DFT results

Formula & Space group & Case & Theory & Remark & Result \\
\hline
orthorhombic IrSn₂Pb₂ & No. 30 & - & vdW-DF2 & - & density of states within about 0.4 eV of the Fermi level 0.601 states/eV per atom \\
tetragonal AgIn₂AsS₂ & No. 119 & tellurium substituting for arsenic, sublattice concentration 1/5 & HSE06 & doubtful: it includes the strain energy of another functional's geometry & substitution energy 0.86 eV \\
trigonal V₂W (101̄0) & No. 164 & film thickness 11.0 Å & HSEsol & - & calculated band gap 0.00 eV \\
monoclinic Ag₂GaS₃ & No. 9 & phosphorus substituting for sulfur (site 3 of 3), sublattice concentration 1/24 & TM & - & density of states within about 0.4 eV of the Fermi level 0.540 states/eV per atom \\
rhombohedral MgHfN₂ & No. 166 & silicon substituting for nitrogen, sublattice concentration 1/14 & r2SCAN & - & net spin moment of the cell 0.999 μB; largest spin moment on one atom 0.213 μB \\
tetragonal CaCo₂B₂N (100) & No. 139 & film thickness 5.1 Å & r²SCAN+rVV10 & - & surface energy 2.35 J/m² \\
2H-NbSe₂ & - & antimony substituting for niobium, sublattice concentration 1/8 & r²SCAN+D3(BJ) & - & density of states within about 0.4 eV of the Fermi level 0.578 states/eV per atom \\
cubic LiTaRuSi (110) & No. 216 & film thickness 19.1 Å & vdW-DF-cx & - & calculated band gap 0.00 eV \\
Y5Bi4Se & I4/m & (100) surface, 14.5 Å film & PET-OMAD-S (machine-learned potential) & - & surface energy 0.75 J/m² \\
monoclinic RuNi₄Al₅ (110) & No. 12 & film thickness 7.7 Å & WC & - & density of states within about 0.2 eV of the Fermi level 0.499 states/eV per atom \\
Rh5Pd & P4/mmm & (101) surface, 10.4 Å film & HSE06 & doubtful: it includes the strain energy of another functional's geometry & surface energy 2.32 J/m² \\
cubic Ca₆HfSe₈ & No. 225 & - & AK13 & - & hole mass (harmonic mean over directions) 0.764 m_e \\